Computed values

monoclinic BaSrBiCl in Cm by r²SCAN -> incompressibility 22 GPa
tetragonal TiNiGe in P4/nmm, neutral missing Ni atom, 24-atom supercell by r2SCAN+rVV10 -> electronic density of states near the Fermi level (within about 0.4 eV) 0.540 states/eV per atom
orthorhombic MnTiO3 (001) surface in Pnma, slab thickness = 10.2 Å by PBEsol (remark: not the ground state) -> ionization potential (IP) 4.80 eV
MoPt2, thin film exposing the (001) face, around 12 Å in thickness by r²SCAN -> electronic density of states near the Fermi level (within about 0.2 eV) 0.813 states/eV per atom
cubic AgAl (001) surface in Fd-3m, slab thickness = 6.0 Å by HISS (remark: doubtful: it includes the strain energy of another functional's geometry) -> surface energy 1.03 J m-2
tetragonal Nb5Te4 in I4/m by r²SCAN -> ΔH_f -0.45 eV per atom
InBr3 in C2/m, sheet, 1 layer by HSE06+D3 -> ionization potential (IP) 8.15 eV
L10 VIr by optB88-vdW -> electronic density of states near the Fermi level (within about 0.4 eV) 1.060 states/eV per atom
tetragonal Ni4Cu in I4/m by HSE06 (remark: doubtful: the cells may be in different spin or electronic states, so their differences needn't come from the stated change) -> electronic density of states near the Fermi level (within about 0.2 eV) 0.370 states/eV per atom, spin polarisation of the electronic states near the Fermi level -42.70 %, largest atomic spin magnetic moment 0.845 μB
tetragonal Sr2AgGa (110) surface in P4/mmm, slab thickness = 5.4 Å by PBEsol -> work function φ 2.61 eV
hexagonal Ta2NbV3N6 in P-6, neutral missing N atom, 36-atom supercell by TM -> electronic density of states near the Fermi level (within about 0.4 eV) 0.344 states/eV per atom
tetragonal ordered Ba0.5Sr0.25Ca0.25 in P4mm by WC -> cell volume per atom 48.9 Å^3/atom
orthorhombic LaPS in Pnma, Ge replacing P, 1 of 8 replaced by optB88-vdW (remark: doubtful: it includes the strain energy of another functional's geometry) -> ΔE_sub 0.96 eV
orthorhombic Pt5NiGe3 (010) surface in Amm2, slab thickness = 5.8 Å by r²SCAN -> mean NN distance 2.471 angstrom, film thickness (nucleus to nucleus) 3.742 angstrom, shortest interatomic contact 2.466 angstrom
BaIr2Sn2 in Fddd by MS0 -> electronic density of states near the Fermi level (within about 0.2 eV) 0.572 states/eV per atom
trigonal Mg2Pd4In3 (11-20) surface in P-3m1, slab thickness = 6.8 Å by vdW-DF2 -> work function φ 4.47 eV
breyite (CaSiO3) in P-1, In replacing Ca (site 3 of 3), 1 of 6 replaced by MACE-MPA-0 (machine-learned potential) -> ΔE_sub 4.89 eV
hexagonal Mg2RhSi in P6_3/mmc by PBEsol -> electronic density of states near the Fermi level (within about 0.2 eV) 0.226 states/eV per atom, Voigt–Reuss–Hill shear modulus 67.59 GPa, Young's modulus E in the Hill approximation 165.8 GPa, elastic modulus C11 236.6 GPa, elastic modulus C12 98.40 GPa, elastic modulus C13 43.83 GPa
CaNi2In2 in C2/m by r2SCAN+rVV10 -> electronic density of states near the Fermi level (within about 0.2 eV) 0.602 states/eV per atom
tetragonal CuAuSn in I4/mmm by HSE03 -> calculated E_gap 0.00 eV
tetragonal Fe4CoGa in P4/mmm, Sn replacing Ga, 1 of 4 replaced by BLYP (remark: doubtful: it includes the strain energy of another functional's geometry) -> ΔE_sub 1.24 eV
MgY3Ni8 in Cm, neutral Y vacancy (next to 12 Ni and 4 Y), 36-atom cell, from the pure elements by PET-OMat-S (machine-learned potential) -> ΔE_f 1.30 eV
rhombohedral ZnInF6 (11-20) surface in R-3, slab thickness = 13.2 Å by HSE06 (remark: doubtful: it includes the strain energy of another functional's geometry) -> surface energy 0.37 J m-2
orthorhombic Rh2Sn (110) surface in Pnma, slab thickness = 8.4 Å by HSE06 (remark: doubtful: it includes the strain energy of another functional's geometry) -> surface energy 1.80 J m-2
rhombohedral Sr4In2Ga in R-3m by r²SCAN -> electronic density of states near the Fermi level (within about 0.2 eV) 0.880 states/eV per atom
tetragonal Zr4CoNi (100) surface in I422, slab thickness = 6.3 Å by PBEsol -> work function φ 3.11 eV
trigonal SrPtWO6 in P312, neutral He interstitial defect, 27-atom host supercell, chemical potentials taken from the elemental phases by r2SCAN+D3(BJ)-ATM -> ΔE_f 0.45 eV
Ir3Zn2 in R-3m by r²SCAN -> electronic density of states near the Fermi level (within about 0.2 eV) 0.555 states/eV per atom
VMo2S4 in P-1, Cr substituting for Mo, 1 in 8 by EV93 (remark: doubtful) -> spin polarisation of the electronic states near the Fermi level -0.89 %, total spin moment m_s of the cell 0.344 μB
orthorhombic SbPS4 (110) surface in C222_1, slab thickness = 5.4 Å by PBEsol -> ionization potential (IP) 5.81 eV
Sc4MoAl3 in I4/mmm, neutral Sc-on-Al antisite (8-fold site), 32-atom cell by HSE06 -> electronic density of states near the Fermi level (within about 0.4 eV) 0.440 states/eV per atom
rhombohedral Sc2AsS in R-3m by SevenNet-0 (machine-learned potential) (remark: without LO-TO splitting) -> maximum zone-center phonon frequency (no LO-TO splitting) 226 cm⁻¹